a C vacancy near the interface of nitrided SiO$_{2}$ on the polar faces of 4H-SiC (0.8 Å into the 4H-SiC from interface 2, the C face, (000-1), of 4H-SiC against nitrided SiO2, at a site bonded to 1 O + 3 Si) was studied in TASK (remark: one site in one model; the defect moves or rebonds away from this site; the same calculation in HSE06 missed its lab check), where its effective correlation energy U (charge +1) equals -0.14 eV.